Simulation summary

Formula	Space group	Case	Functional	Remark	Result
Nb2P4O15	P21	Mo on Nb's site, site 2a at 0.22 0.98 0.9	HSE	-	E(0/+1) - E$_{VBM}$ 2.46 eV; E$_{CBM}$ - E(0/+1) 2.88 eV
BaLaCuS$_3$	Pnma	(101) slab, outermost layer Ba, subsurface S, S and S	r²SCAN	-	surface energy per unit area 0.62 J/m^2
TiSn$_2$O$_4$	P4$_2$/mbc	Ti antisite on the Sn site	r2SCAN with HSE06 band edges	further charges may be stable	ZPL (h⁺ capture at q = +1) 1.12 eV; Franck–Condon relaxation energy on hole trapping by the +1 charge state 0.78 eV; average phonon energy ⟨ħω⟩ for hole trapping at a defect of charge +1 67 meV; lower bound on the Huang–Rhys factor S for hole capture in charge state +1 11.7; crossing-point barrier for nonradiative multiphonon hole capture by the center in charge state +1 0.04 eV
monoclinic HfO2	P21/c	In on Hf's site next to interstitial H	r²SCAN	-	binding energy E$_b$ for (In$_\text{Hf}$–H$_\text{i}$)$^{×}$ formed from In$_\text{Hf}$′ + H$_\text{i}^{•}$ (positive means attraction) 0.47 eV; binding energy E$_b$ for (In$_\text{Hf}$–H$_\text{i}$)′′ formed from In$_\text{Hf}$′ + H$_\text{i}$′ (positive means attraction) -0.13 eV